Simulation summary

GGA-PBEsol predicts that Al₄C₂SSe (No. 82) has a static dielectric constant ε0 of 11.3.